Calculated properties

Task: estimate the r2SCAN result for a (111) slab of Heusler InTiCu2 (Fm-3m, #225).
Answer: work function 4.59 eV

Task: estimate the PBEsol result for a (150) slab of NiPrSi2 (Cmcm, #63) (no spin).
Answer: work function 3.95 eV

Q: What does r2SCAN+rVV10 give for the (112) surface of Co4Be3Ge (P4/mmm) (no spin)?
A: The work function is 5.05 eV.

Q: What does r2SCAN give for the (11-20) surface of MgAg6Zn6 (R-3)?
A: The work function is 4.47 eV.

Q: What does r2SCAN give for a (010) slab of Cd2HgCa (Cmcm, #63)?
A: The work function is 3.75 eV.

Q: What does r2SCAN give for a (170) slab of Zn3Y2 (Cmcm, #63)?
A: The work function is 3.60 eV.

Q: What does r2SCAN give for the (021) surface of PrRhSi2 (Cmcm)?
A: The work function is 2.98 eV.

Task: estimate the r2SCAN result for a (10-1) slab of Sc6SbS5 (C2/m, #12).
Answer: work function 3.07 eV